At the HSE06 level, Mg8Sn3Ge [Pm-3m] (remark: doubtful: it includes the strain energy of another functional's geometry) shows a ΔE_mix vs. Fm-3m Mg2Ge and Fm-3m Mg2Sn of 12.06 meV per atom.